Calculated properties

neutral Ti atom interacting with a neutral Ru atom in vacuum, lowest electronic state found, relative to the separated-atom limit | scalar-relativistic ωB97M-V (remark: not checked against measurements) | energy relative to the separated atoms at R = 0.25 Å: 9977.2 eV | energy relative to the separated atoms at R = 0.3 Å: 6636.4 eV | energy relative to the separated atoms at R = 0.35 Å: 4438.5 eV | energy relative to the separated atoms at R = 0.4 Å: 3091.0 eV | energy relative to the separated atoms at R = 0.45 Å: 2222.6 eV | energy relative to the separated atoms at R = 0.5 Å: 1634.6 eV
amorphous InGaZnO4 (cooled at 270 K/ps), Ga atom (bonded to 4 O; to 5 O without the defect; 2.34 Å from the defect) at an O vacancy (charge 0; the missing O was bonded to 1 In, 2 Ga and 1 Zn; nearest metals In at 1.2 Å, Ga at 1.7 Å, Ga at 2.3 Å, Zn at 2.6 Å and In at 3.6 Å) | LAK on r2SCAN geometries (remark: such values missed their lab check; a learned potential made the glass) | ⁷¹Ga NMR quadrupolar coupling parameter C_Q: 22.3 MHz
aqueous ligand substitution [TiF3(OH)(H2O)2] + HF → [TiF4(H2O)2] + H2O | r2SCAN-D4/SMD//B3LYP-D4 with no outer waters (remark: not checked against measurements, and ωB97M-V/SMD's mean absolute error on binding constants is 8.1 log units) | log10 equilibrium constant (25 °C): 7.7
unsupported (001) nanosheet comprising 3 cationic layers of orthorhombic Pca21-Hf0.5Zr0.5O2, polarization along the c axis, alternating Hf/Zr layers, bare surfaces | one-shot HSE06 on r2SCAN+rVV10 orbitals and geometries (remark: not checked against measurements; it may have no barrier to the lower form; only metastable; the k-mesh can miss a band edge) | ionization energy at the positive polar face: 5.61 eV | ionization energy of the negative polar surface: 7.99 eV | EA of the positively polarized surface: 2.05 eV | χ (P⁻ surface): 4.43 eV | calculated VBM–CBM gap (counting any surface states): 3.56 eV
neutral Ga atom interacting with a neutral Hf atom in vacuum, lowest state identified, spin-unrestricted SCF | scalar-relativistic Hartree-Fock (remark: unlike r2SCAN's) | 2M_S at R = 2 Å: 5 | 2M_S at R = 2.2 Å: 5
amorphous indium-zinc oxide (1:3 In:Zn), O atom (bonded to 1 In and 3 Zn; 2.72 Å from the defect) at an O vacancy (charge +2; the missing O was bonded to 1 In and 3 Zn; nearest metals Zn at 2.1 Å, In at 2.2 Å, Zn at 2.3 Å, Zn at 2.4 Å and In at 3.4 Å) | HSE06 on r2SCAN geometries (remark: such values missed their lab check; a learned potential made the glass; includes a lasting rearrangement of the glass) | ¹⁷O QCC (C_Q): 3.58 MHz
a-InGaZnO (In:Ga:Zn = 1:3:6), Zn atom (bonded to 4 O; 3.01 Å from the defect) at interstitial H (charge -1; as H on metal; nearest metals Zn at 1.6 Å, Zn at 1.7 Å, Ga at 2.3 Å, Zn at 2.9 Å and Zn at 3.0 Å) | DFT (r2SCAN) (remark: such values missed their lab check; a learned potential made the glass; usually not the lowest form at this charge) | ⁶⁷Zn NMR quadrupolar coupling parameter C_Q: 19.4 MHz | asymmetry parameter η of the electric field gradient tensor: 0.64
GaN (wurtzite), Ge content 18.8% of cation sites, compensating cation vacancies 6.25% of cation sites, fully relaxed, single Ga36Ge9N48 SQS | hybrid DFT (HSE06) (remark: not checked against measurements) | cell parameter a: 3.176 Å | unit-cell dimension along the c axis: 5.164 Å
gaseous IrF2(OH)⁺, doublet, cation of: difluoro(hydroxo)iridium | ωB97X-D3(BJ) | Ir–F interatomic distance (central atom to ligand): 1.768 Å | Ir–O distance: 1.780 Å | F–Ir–F valence angle: 137 degrees | angle between the Ir–F and Ir–O bonds: 112 degrees
bare Mo(110) surface, ordered monolayer of the phosphonic acid C11H23O3P (R-PO(OH)2 → RPO3H* + ½ H2, R = undec-10-enyl), molecules packed at 3.58 per nm², 1 to a cell | rev-vdW-DF2 (remark: this kind of calculation missed its lab check) | SAM thickness (uncoated surface's top atom to molecules' top atom, H atoms excluded): 11.9 Å
amorphous indium-gallium oxide (2:1 In:Ga), In atom (with a share of the trapped electrons; neighbours O at 2.08, 2.13, 2.19, 2.29 and 2.42 Å; nearest metal In at 3.03 Å; 2.13 Å from the defect) at an O vacancy (charge 0; the missing O was bonded to 4 In; nearest metals In at 1.9 Å, In at 2.1 Å, In at 2.2 Å, In at 2.6 Å and In at 3.6 Å) | r2SCAN ΔSCF (remark: not checked against measurements; a learned potential made the glass; it may ionize in a larger cell) | ΔBE(In 3d) relative to the In mean in the defect-free film: -0.43 eV
antipolar o-HfO2 (Pbca), polar-phase (011) in-plane lattice, ε_∥ = -3%, this phase in its lowest-energy epitaxial orientation | HSE06 on r2SCAN+rVV10 geometries (remark: not checked against measurements) | highest occupied electronic level measured from that of the polar Pca2_1 film, with energies lined up at the anions: -0.18 eV | CBM position referenced to the CBM of the polar Pca21 film, using anion alignment: -0.14 eV
a single Ti adatom on bare tetragonal W2N(001), of the β-Mo2N type | RPBE (remark: the same calculation in r2SCAN+rVV10 missed its lab check on barriers; the adatom is metastable, as it's lower once it enters or rearranges the surface; the surface is metastable, as it has a lower form) | minimum activation energy for surface diffusion by hopping: 0.812 eV
H2 adsorbed on Rh(111) precovered with 6.0 I per nm², 1.01 nm² cell | RPBE//rev-vdW-DF2 (remark: the same calculation in rev-vdW-DF2 missed its lab check on clean surfaces) | adsorption energy, with more negative values meaning stronger binding: 0.06 eV
elementary step NH3(ads) + Br(ads) → NH2(ads) + HBr(ads) on the Al-terminated (110) surface of Al3Ta | harmonic transition-state theory on RPBE//rev-vdW-DF2 (remark: a lower minimum lies just before the saddle) | 200 °C forward rate constant per site at unit coverages, log10(k/s⁻¹): -2.3 | 300 °C forward rate constant per site at unit coverages, log10(k/s⁻¹): 0.2 | 400 °C forward rate constant per site at unit coverages, log10(k/s⁻¹): 1.9
quartz (SiO2) in No. 154, defect pair of F in an interstitial position and F in an interstitial position, charge -1, spin 1/2, about C1 symmetry, nucleus: O with 2 Si at 1.66 to 1.85 Å, with the most spin | r2SCAN on HSE06 geometries (remark: this charge is never the stable one; HSE06, which gave the structure, may spread the hole too far; in a test radical the isotropic part was over 25% off the all-electron value) | ¹⁷O isotropic hyperfine coupling constant: -77.3 MHz | uniaxial hyperfine constant b of the oxygen-17 nucleus (A∥ = a + 2b): -83.4 MHz
heavily doped InAs (F-43m) with 1.56% substitution of As by Bi ([Bi] = 2.8×10²⁰ cm⁻³), periodic doping, neutral charge state, lattice vectors held at pristine r2SCAN+rVV10 values, SOC off | LAK on r2SCAN geometries (remark: not checked against measurements) | free-carrier-to-dopant ratio n_free/N_dop (carriers in host bands): 0.00
bare Cu(100) surface, ordered monolayer of the phosphonic acid C8H19O3P (R-PO(OH)2 → RPO3H* + ½ H2, R = octyl), molecules packed at 3.94 per nm², 1 to a cell | r2SCAN+rVV10 on rev-vdW-DF2 geometries (remark: this kind of calculation missed its lab check; such changes were mostly too negative) | work function shift ΔΦ on coating: -1.46 eV
otherwise H-terminated Si(001)-(2×1), reaction Si3H8(g) → Si2H5* + SiH3* (dissociative adsorption) at the two atoms of one dimer (bare Si and bare Si), 2.36 nm² supercell | r2SCAN+rVV10 (remark: this method missed its lab check on barriers; a lower path may exist) | surface reaction barrier from the adsorbed reactant, E_act: 0.61 eV | apparent barrier referenced to separated reactants: 0.00 eV | activation energy for the back reaction: 2.78 eV | energetic span of the reaction path (largest rise from any state to a later one): 0.61 eV
gas-phase dissociative ionization e⁻ + GeH2(OMe) → GeH2 + OCH3⁺ (rearranged) + 2 e⁻ | ωB97M-V//ωB97X-D3(BJ) (remark: not checked against measurements) | thermochemical reaction threshold ΔE(0 K): 9.69 eV
clean Co(0001) surface, reaction Mo(C6H6)2 → C12H11Mo* + H* (by C-H scission), surface cell area 0.84 nm², p = 10 Pa | transition-state theory on optB88-vdW//r2SCAN+rVV10 (remark: r2SCAN+rVV10 missed its lab check on sticking probabilities; a higher saddle may lie on the way; a structure isn't fully relaxed; assumes that the H is carried off; crowded by its periodic images; the adsorbed molecule has a nearly broken bond) | common logarithm of the net per-site reaction rate in s⁻¹ at 150 °C, competition from other reactions ignored: 2.2 | common logarithm of the net per-site reaction rate in s⁻¹ at 250 °C, competition from other reactions ignored: 3.9 | common logarithm of the net per-site reaction rate in s⁻¹ at 350 °C, competition from other reactions ignored: 4.1 | common logarithm of the net per-site reaction rate in s⁻¹ at 450 °C, competition from other reactions ignored: 4.1
trivalent Ge center back-bonded to two Ge atoms and one O atom near the Ge(001)/Al2O3 interface, 0.3 Å into the Ge from interface 2, the lower (001) face of Ge against Al2O3, total charge 0, reaction: Ge• + HF → Ge-F + H | DFT (r2SCAN) (remark: one path at one site in one model; the released atom ends up bonded, not free; the start was held apart, and is no minimum; a doubtful saddle; no saddle lies above both ends; not checked against measurements) | E_a (forward): 0.00 eV
gas-phase ion-pair formation e⁻ + Rh(acac)(C4H6) → Rh(C4H6)⁺ + acac⁻ + e⁻, acac: acetylacetonato, ligand: butadiene | r2SCAN-D4//ωB97X-D3(BJ) (remark: not checked against measurements) | thermochemical reaction threshold ΔE(0 K): 8.01 eV
a-InGaZnO (In:Ga:Zn = 3:1:1), O atom (neighbours Ga at 1.83 Å (which has 4 O), Zn at 1.86 Å (4 O), In at 2.04 Å (5 O); 3.11 Å from the defect) at an O vacancy (charge 0; the missing O was bonded to 1 In and 3 Zn; nearest metals In at 1.2 Å, Zn at 2.0 Å, Zn at 2.4 Å, Zn at 2.8 Å and Zn at 3.3 Å), broadening of 1 eV, energy axis shifted so the ZnO peak matches experiment | LAK with a full core hole on r2SCAN geometries (remark: not checked against measurements; a learned potential made the glass) | O K-edge peak absorption cross section (single peak): 1.28 Mb